Simulation summary

r2SCAN meta-GGA predicts that BaPtPb3 (space group I4mm) has an interband contribution to ε2 at 0.5 eV of 33, an interband contribution to ε2 at 0.75 eV of 22, an interband contribution to ε2 at 1 eV of 28, an interband contribution to ε2 at 1.25 eV of 25, an interband contribution to ε2 at 1.5 eV of 27 and an interband contribution to ε2 at 2 eV of 22.

r²SCAN+rVV10 gives NaZn2GaSe4 (space group I-42m) a mean Bader charge on sodium atoms of 0.83 e, a mean Bader charge on zinc atoms of 0.84 e, a mean Bader charge on gallium atoms of 1.11 e and a mean Bader charge on selenium atoms of -0.91 e.

r2SCAN meta-GGA gives Au3Sb (space group Pm-3m) an average volume per atom of 19 Å³ per atom.

r²SCAN+rVV10 gives RbAgSb2S4 (space group C2/c) a formation energy relative to the convex hull of 10 meV/atom, a cohesive energy of 3.30 eV atom⁻¹, a ρ of 4.21 g cm⁻³ and a spin-orbit-corrected formation energy per atom of -0.555 eV atom⁻¹.

r2SCAN meta-GGA predicts that CaCu4P2 (space group R-3m) has an E_form of -0.5 eV atom⁻¹.

r2SCAN meta-GGA gives Pd3CuGa2 (space group Ibam) an electronic DOS at the Fermi energy of 0.27 per eV per atom.

r²SCAN+U predicts that Cs3CrO4 (space group C2) has a ⟨V_Bader⟩(Cs) of 35.8 Å³, a ⟨V_Bader⟩(Cr) of 7.9 Å³ and a ⟨V_Bader⟩(O) of 18.5 Å³.

r2SCAN meta-GGA predicts that Fe3Al (space group I4/mmm) has an Al magnetic moment of -0.14 μB.